Computed values

CNNbTi [P-1] / r2SCAN / DOS within ~0.4 eV of E_F: 0.339 states/eV per atom
magnesium tin nitride (MgSnN2) [P-6m2], sulfur-for-nitrogen substitution (SN) (next to 3 Mg and 2 Sn), substitution level 1/16 / PBE / DOS within ~0.4 eV of E_F: 0.049 states/eV per atom
Ba2O6RuSn [P4/mmm] / PBEsol / DOS within ~0.4 eV of E_F: 0.400 states/eV per atom / spin polarization around the Fermi energy: 0.52 %
AlBMo MAB phase, neutral vacant aluminum site (VAl), simulation box of 30 atoms / AM05 / DOS within ~0.4 eV of E_F: 0.247 states/eV per atom
HfZrN2 [I41/amd], neutral Zr-on-Hf antisite, 32-atom cell / PBEsol / DOS within ~0.4 eV of E_F: 0.312 states/eV per atom
Hf3N4Zr [Pmmm], carbon-for-nitrogen substitution (CN) (site 1 of 3), dopant: C, 6.25% / PBEsol / DOS within ~0.4 eV of E_F: 0.288 states/eV per atom
Ge8HfNb2Ti [C222] / r2SCAN / DOS within ~0.4 eV of E_F: 0.319 states/eV per atom
Mo2NbSe8W [Pmm2], antimony-for-selenium substitution (SbSe) (site 1 of 4), substitution level 1/16 / r²SCAN+D3(BJ) / DOS within ~0.4 eV of E_F: 0.269 states/eV per atom
Ni3Pd2Pt3Si4 [Pm], arsenic-for-silicon substitution (AsSi) (next to 2 Ni, 1 Pd and 4 Pt), substitution level 1/8 / PBE (remark: doubtful: the average over energy may be far from the value at the Fermi level itself, and can even change the other way) / DOS within ~0.4 eV of E_F: 0.236 states/eV per atom
In5P3Bi2 [I-4m2], Si substituting for In (site 3 of 3), 10% Si / r2SCAN / DOS within ~0.4 eV of E_F: 0.110 states/eV per atom
orthorhombic ruthenium diboride, neutral boron-on-ruthenium antisite (BRu), simulation box of 24 atoms / LDA / DOS within ~0.4 eV of E_F: 0.248 states/eV per atom
C5Si4Ta [R3m], neutral silicon-on-carbon antisite (SiC) (site 5 of 5), simulation box of 40 atoms / GFN1-xTB (tight binding) / DOS within ~0.4 eV of E_F: 0.270 states/eV per atom
Sb2Te3 [Immm], neutral Sb vacancy (site 2 of 2), 30-atom cell / PBEsol / DOS within ~0.4 eV of E_F: 0.557 states/eV per atom
shandite-type Co3Pb2S2 [R-3m], Al substituting for Pb (8-fold site), 12.5% Al / LDA / DOS within ~0.4 eV of E_F: 0.652 states/eV per atom / spin polarization around the Fermi energy: 2.66 % / net spin magnetic moment per cell: 1.546 Bohr magnetons / maximum spin magnetic moment on a single atom: 0.133 Bohr magnetons
MoN4NbTi2 [P3m1], neutral niobium-on-titanium antisite (NbTi) (site 1 of 2), simulation box of 32 atoms / PBEsol / DOS within ~0.4 eV of E_F: 0.500 states/eV per atom
C2Hf3N4Ti3 [Cm] / PBEsol / DOS within ~0.4 eV of E_F: 0.303 states/eV per atom
AuCdSn2 [P-3m1], indium-for-cadmium substitution (InCd), substitution level 1/9 / PBEsol / DOS within ~0.4 eV of E_F: 0.359 states/eV per atom
MoN3TaW [P3m1], neutral vacant nitrogen site (VN) (next to 3 Ta and 3 W), simulation box of 24 atoms / LDA / DOS within ~0.4 eV of E_F: 0.440 states/eV per atom
S2Se2TaW [P-6m2] / PBEsol / DOS within ~0.4 eV of E_F: 0.363 states/eV per atom
CNTi2 [Imm2] / LDA (remark: doubtful) / DOS within ~0.4 eV of E_F: 0.617 states/eV per atom
PtSeTe [P3m1], neutral Te-on-Pt antisite, 27-atom cell / AM05 / DOS within ~0.4 eV of E_F: 0.382 states/eV per atom
C2VZr [P4/mmm] / r2SCAN / DOS within ~0.4 eV of E_F: 0.419 states/eV per atom
CaCu5 [P6/mmm], Na substituting for Ca, 1 in 6 / PBEsol / DOS within ~0.4 eV of E_F: 0.372 states/eV per atom
LaNiSi [I41md], cobalt-for-nickel substitution (CoNi), ε_biaxial = -1.5%, strain plane (001) in the ordered-cell basis, doping level 1/10 / r²SCAN+rVV10 / DOS within ~0.4 eV of E_F: 0.732 states/eV per atom